DFT results

With transition-state theory on rev-vdW-DF2//r2SCAN+rVV10, we obtain for the reaction N-H* + SiCl4 → N-SiCl3* + HCl (first ligand exchange) on β-Si3N4(0001) substrate with reactive-site densities of 6.0 NH2/nm² and 6.0 NH/nm² (1.50 nm² cell) (remark: r2SCAN+rVV10 missed its lab check on barriers; a lower path may exist) a log10 r (r in s⁻¹ per free site), from the gas phase at 1 Torr and 100 °C of 0.8, a log10 r (r in s⁻¹ per free site), from the gas phase at 1 Torr and 200 °C of 0.8, a log10 r (r in s⁻¹ per free site), from the gas phase at 1 Torr and 300 °C of 0.9 and a log10 r (r in s⁻¹ per free site), from the gas phase at 1 Torr and 400 °C of 0.9. With transition-state theory on HSE06-D3(BJ)//r2SCAN+rVV10, we obtain for the reaction O-SiMeCl2* + NH3 → O-SiMeCl(NH2)* + HCl (co-reactant's ligand exchange; following O-H* + SiMeCl3 → O-SiMeCl2* + HCl; the grafted Si is bonded to one O of the surface) on α-cristobalite SiO2(101) surface with 4.9 single silanol groups/nm² (1.63 nm² cell) (remark: r2SCAN+rVV10 missed its lab check on barriers; the products lie above the transition state) a log10 of the barrier-crossing rate in s⁻¹ per vacant site from the gas phase at 100 °C and 1 Torr of -1.0, a log10 of the barrier-crossing rate in s⁻¹ per vacant site from the gas phase at 200 °C and 1 Torr of -0.6, a log10 of the barrier-crossing rate in s⁻¹ per vacant site from the gas phase at 300 °C and 1 Torr of -0.4, a log10 of the barrier-crossing rate in s⁻¹ per vacant site from the gas phase at 400 °C and 1 Torr of -0.2, a decadic logarithm of the unimolecular rate constant (s⁻¹) for reaction of the adsorbed complex at 100 °C of 0.1 and a decadic logarithm of the unimolecular rate constant (s⁻¹) for reaction of the adsorbed complex at 200 °C of 2.3. With transition-state theory on HSE06-D3(BJ)//r2SCAN+rVV10, we obtain for the etch step (*Ge)(*GeF)2GeF + H2O(g) → (*Ge)(*GeF)GeF(OH) + *GeHF (H2O breaking the Ge-Ge chain bond) on F-covered Ge(110) with one adatom bound to each topmost Ge (1.36 nm² cell) (remark: r2SCAN+rVV10 missed its lab check on barriers) a log₁₀ of the barrier-crossing rate (s⁻¹ per free site) from the gas phase at 25 °C and 1 Torr of -21.0, a log₁₀ of the barrier-crossing rate (s⁻¹ per free site) from the gas phase at 250 °C and 1 Torr of -11.3, a log₁₀ of the barrier-crossing rate (s⁻¹ per free site) from the gas phase at 600 °C and 1 Torr of -6.0, a decadic logarithm of the barrier-crossing rate constant in s⁻¹ from the adsorbed state at 25 °C of -17.2, a decadic logarithm of the barrier-crossing rate constant in s⁻¹ from the adsorbed state at 250 °C of -4.7 and a decadic logarithm of the barrier-crossing rate constant in s⁻¹ from the adsorbed state at 600 °C of 2.1. Calculations on the etch step ClF(g) → Cl (on the site's own Si) + F (on the site's own Si), with the surface's Si-Si (the named bond) and Si-F parted, and Si-F formed (the first reaction of ClF near the Si-Si back bond of (*Si)3SiF) on Si(111) with every top Si atom bearing a single F (1.15 nm² cell) with transition-state theory on HSE06-D3(BJ)//r2SCAN+rVV10 (remark: r2SCAN+rVV10 missed its lab check on barriers; another bond may react more easily) yield a log10 r (r in s⁻¹ per free site) from the gas phase at 1 Torr, 25 °C of -10.4, a log10 r (r in s⁻¹ per free site) from the gas phase at 1 Torr, 250 °C of -4.6 and a log10 r (r in s⁻¹ per free site) from the gas phase at 1 Torr, 600 °C of -1.3.